Crystal; Space group; System; Method; Remark; Electron effective mass [electron masses]
Br (bromine); Cmce; -; MGGAC; doubtful; 5.39
ZrMnIrGe; F-43m; -; LDA (VWN); doubtful: the gap is so narrow that the bands may be inverted; 1.48
Mg2AuInS4; I-42m; (001) biaxial strain, ε = +1%; hybrid DFT (HSE06); -; 0.21
SeO (selenium monoxide); Ama2; -; r2SCAN-L; -; 0.29
Mn2V2O7 (manganese pyrovanadate); C2/c; -; hybrid DFT (HSE06); doubtful; 2.38
K2HgSiTe4; I-42m; uniaxial [001] strain of -0.75%; hybrid DFT (HSE06); -; 0.33
SrGaSiH; P3m1; (10-10) biaxial strain, ε = -2.4%; rev-vdW-DF2; doubtful: the gap is so narrow that the bands may be inverted; 0.29
Sr3Ca3HfO8; C2/m; uniaxial [001] strain of +2%; DFT (PBEsol); -; 0.67
Pb3ZnSSe3; Cm; -; DFT-LDA; -; 0.39
Sr2AuAsO6; C2/m; +1.5% biaxial strain in the (010) plane, other dimensions held; DFT (r2SCAN); -; 3.64
ordered ZnSe0.125Te0.875; Pmm2; -; GLLB-SC; -; 0.11
CsSrCaO6Cl; R3; -; hybrid DFT (HSE06); -; 0.66
C26H18Se2; P-1; 4 GPa; MGGAC; doubtful; 4.93
Al2STe2; Imm2; -; DFT-LDA; -; 0.36
Ag2SiSeTe2; Cmc21; -0.8% biaxial strain in the (100) plane; DFT (r2SCAN); -; 0.13
Al6Si5; R-3c; -; MVS; -; 0.58